We ran HSE06 with r2SCAN's spin-orbit shift on a vertical InOCl/MgAl2S4 heterostructure of monolayers and found that its computed energy gap of the bottom layer is 3.02 eV and its computed energy gap of the top layer is 4.25 eV. We ran HSE06 with r2SCAN's spin-orbit shift on a vertical ZrNI/WSSe heterostructure of monolayers and found that its computed energy gap of the bottom layer is 1.90 eV and its computed energy gap of the top layer is 1.17 eV. When a vertical Mg(OH)2/MoS2 heterostructure of monolayers is calculated with HSE06 with r2SCAN's spin-orbit shift, the computed energy gap of the bottom layer is 2.07 eV and the computed energy gap of the top layer is 4.69 eV. We ran HSE06 with r2SCAN's spin-orbit shift on a vertical Mo0.75W0.25Te2/HfSe2 heterostructure of monolayers and found that its computed energy gap of the bottom layer is 1.13 eV and its computed energy gap of the top layer is 1.33 eV. We ran HSE06 with r2SCAN's spin-orbit shift on a vertical SnO/phosphorene heterostructure of monolayers and found that its computed energy gap of the bottom layer is 1.55 eV and its computed energy gap of the top layer is 3.96 eV. When HfSeS on MoTeS is calculated with HSE06 with r2SCAN's spin-orbit shift, the computed energy gap of the bottom layer is 1.49 eV and the computed energy gap of the top layer is 1.41 eV. We ran HSE06 with r2SCAN's spin-orbit shift on a vertical ZrS2/HfNI heterostructure of monolayers and found that its computed energy gap of the bottom layer is 1.37 eV and its computed energy gap of the top layer is 1.98 eV. When WSTe on PtTeSe is calculated with HSE06 with r2SCAN's spin-orbit shift (remark: unreliable, as it has next to no gap), the computed energy gap of the bottom layer is 1.13 eV and the computed energy gap of the top layer is 1.65 eV. We ran HSE06 with r2SCAN's spin-orbit shift on a vertical In2Se3-tet/phosphorene heterostructure of monolayers and found that its computed energy gap of the bottom layer is 1.55 eV and its computed energy gap of the top layer is 1.50 eV. We ran HSE06 with r2SCAN's spin-orbit shift on a vertical Mo0.75W0.25Te2/PtSSe heterostructure of monolayers and found that its computed energy gap of the bottom layer is 2.11 eV and its computed energy gap of the top layer is 1.33 eV. We ran HSE06 with r2SCAN's spin-orbit shift on phosphorene on Mo0.5W0.5S2 and found that its computed energy gap of the bottom layer is 2.05 eV and its computed energy gap of the top layer is 1.55 eV. We ran HSE06 with r2SCAN's spin-orbit shift on a vertical MoSSe/Mo0.75W0.25Se2 heterostructure of monolayers and found that its computed energy gap of the bottom layer is 1.78 eV and its computed energy gap of the top layer is 1.94 eV. When a vertical PbO/SnSe heterostructure of monolayers is calculated with HSE06 with r2SCAN's spin-orbit shift, the computed energy gap of the bottom layer is 1.51 eV and the computed energy gap of the top layer is 3.56 eV. We ran HSE06 with r2SCAN's spin-orbit shift on a vertical Ca(OH)2/SiH heterostructure of monolayers and found that its computed energy gap of the bottom layer is 2.91 eV and its computed energy gap of the top layer is 5.13 eV. We ran HSE06 with r2SCAN's spin-orbit shift on a vertical HfNBr/GaSe heterostructure of monolayers and found that its computed energy gap of the bottom layer is 2.98 eV and its computed energy gap of the top layer is 2.97 eV. When a vertical Mo0.5W0.5S2/PbFI heterostructure of monolayers is calculated with HSE06 with r2SCAN's spin-orbit shift, the computed energy gap of the bottom layer is 2.77 eV and the computed energy gap of the top layer is 2.05 eV. We ran HSE06 with r2SCAN's spin-orbit shift on a vertical PtS2/Mo0.5W0.5S2 heterostructure of monolayers and found that its computed energy gap of the bottom layer is 2.05 eV and its computed energy gap of the top layer is 2.62 eV. We ran HSE06 with r2SCAN's spin-orbit shift on Mo0.75W0.25Se2 on HfS2 and found that its computed energy gap of the bottom layer is 2.01 eV and its computed energy gap of the top layer is 1.78 eV. When Mo0.5W0.5Te2 on SiH is calculated with HSE06 with r2SCAN's spin-orbit shift, the computed energy gap of the bottom layer is 2.91 eV and the computed energy gap of the top layer is 1.29 eV. When a vertical CdCl2/GaS heterostructure of monolayers is calculated with HSE06 with r2SCAN's spin-orbit shift, the computed energy gap of the bottom layer is 3.30 eV and the computed energy gap of the top layer is 5.39 eV. We ran HSE06 with r2SCAN's spin-orbit shift on a vertical HfSeS/GaGeTe heterostructure of monolayers and found that its computed energy gap of the bottom layer is 1.58 eV and its computed energy gap of the top layer is 1.41 eV. We ran HSE06 with r2SCAN's spin-orbit shift on a vertical Mo0.75W0.25Te2/PtSTe heterostructure of monolayers and found that its computed energy gap of the bottom layer is 1.23 eV and its computed energy gap of the top layer is 1.33 eV. We ran HSE06 with r2SCAN's spin-orbit shift on a vertical ZrSSe/PtSeTe heterostructure of monolayers (remark: unreliable, as it has next to no gap) and found that its computed energy gap of the bottom layer is 1.13 eV and its computed energy gap of the top layer is 1.38 eV. We ran HSE06 with r2SCAN's spin-orbit shift on a vertical WTeS/WSeTe heterostructure of monolayers and found that its computed energy gap of the bottom layer is 1.49 eV and its computed energy gap of the top layer is 1.65 eV. When a vertical PtSeS/WS2 heterostructure of monolayers is calculated with HSE06 with r2SCAN's spin-orbit shift, the computed energy gap of the bottom layer is 2.04 eV and the computed energy gap of the top layer is 2.11 eV. When a vertical PtSeS/PdSe2 heterostructure of monolayers is calculated with HSE06 with r2SCAN's spin-orbit shift, the computed energy gap of the bottom layer is 2.25 eV and the computed energy gap of the top layer is 2.11 eV. We ran HSE06 with r2SCAN's spin-orbit shift on a vertical YOBr/Mo0.5W0.5Te2 heterostructure of monolayers and found that its computed energy gap of the bottom layer is 1.29 eV and its computed energy gap of the top layer is 5.89 eV. When a vertical MgI2/InSe heterostructure of monolayers is calculated with HSE06 with r2SCAN's spin-orbit shift, the computed energy gap of the bottom layer is 2.39 eV and the computed energy gap of the top layer is 4.25 eV. When MoSeTe on WSeS is calculated with HSE06 with r2SCAN's spin-orbit shift, the computed energy gap of the bottom layer is 1.90 eV and the computed energy gap of the top layer is 1.59 eV. We ran HSE06 with r2SCAN's spin-orbit shift on a vertical SrFI/CdPSe3 heterostructure of monolayers and found that its computed energy gap of the bottom layer is 2.37 eV and its computed energy gap of the top layer is 5.42 eV. When a vertical Mg(OH)2/MoTe2 heterostructure of monolayers is calculated with HSE06 with r2SCAN's spin-orbit shift, the computed energy gap of the bottom layer is 1.37 eV and the computed energy gap of the top layer is 4.69 eV. When Mo0.5W0.5Se2 on HfS2 is calculated with HSE06 with r2SCAN's spin-orbit shift, the computed energy gap of the bottom layer is 2.01 eV and the computed energy gap of the top layer is 1.76 eV.